SrBi2O6 [P-31m], biaxial ε_∥ = +4.5%, (10-10) plane by DFT-PBEsol (remark: without LO-TO splitting) -> highest-frequency Γ mode without LO–TO splitting 540 cm⁻¹
Ga4B2As3Sb3 [P3m1] by DFT-PBEsol (remark: without LO-TO splitting) -> highest-frequency Γ mode without LO–TO splitting 591 cm⁻¹